[r2SCAN+rVV10] ordered CuI0.5Br0.5 (I-42d, no. 122): formation energy from the elements = -0.23 eV per atom
[r²SCAN] WReFe2B2 (tungsten rhenium iron boride) (Pmn2_1, no. 31): magnetization M = 0.00 μB/atom
[r²SCAN] ordered CaTe0.5Se0.5 (R-3m, no. 166): formation energy from the elements = -2.10 eV per atom
[r²SCAN] ZnGeN2 (I-42d, no. 122): formation energy from the elements = -0.33 eV per atom
[HSE] Rb2LiAlF6 (rubidium lithium aluminum fluoride) (P-3m1, no. 164): volume per atom = 15.2 A^3/atom
[r2SCAN+rVV10] Sr2Ni5O12 (strontium nickel oxide) (P-1, no. 2), ISPIN = 1: mass density = 4.87 g/cc, cohesive energy (E_coh) = 4.74 eV per atom
[r²SCAN] Co3Te8 (R-3): volume per atom = 23.5 A^3/atom
[r2SCAN+U+rVV10] Ag2CoI4 (silver cobalt iodide) (I-42m, no. 121): mass density = 5.29 g/cc, E_compound − E_competing phases = 10 meV atom⁻¹
[r²SCAN] Li6BN2H3 (I4/mmm, no. 139): shear modulus μ = 24 GPa, modulus of elasticity = 60 GPa
[r2SCAN+rVV10] LiTlSe2 (lithium thallium selenide) (P-3m1, no. 164): formation energy from the elements = -0.63 eV per atom
[HSE] BaSrSF2 (P3m1): theoretical smallest direct band-gap energy Eg,dir = 4.74 eV, mass density = 4.28 g/cc
[r2SCAN+rVV10] BiCuSe2 (Pnma) (remark: the crystal is unstable): ΔE for loss of solid elemental Se = 0.25 eV per Se atom